At the r2SCAN+U level, RbTl2Ni2F7 (I4/mmm, #139) shows an average electron effective mass of 1.10 mₑ.
According to DFT-r2SCAN, PbZrO3 (lead zirconate) (Amm2, #38) has an average electron effective mass of 0.37 mₑ.
According to r2SCAN+U, VOF2 (vanadium oxydifluoride) (C2, #5) has an average electron effective mass of 1.90 mₑ.
According to r2SCAN+rVV10, SF6 (sulfur hexafluoride) (C2/m, #12) has an average electron effective mass of 1.20 mₑ.
According to r2SCAN+rVV10, CuP4Se4I (Cmce, #64) has an average electron effective mass of 1.60 mₑ.
At the r2SCAN+rVV10 level, CsSrAlSe3 (Cmcm, #63) shows an average electron effective mass of 0.38 mₑ.
According to DFT-r2SCAN, NaPbScF6 (P-31c, #163) has an average electron effective mass of 1.10 mₑ.
According to r2SCAN+rVV10, C8H4N16O2 (P2_1/c, #14) has an average electron effective mass of 28.00 mₑ.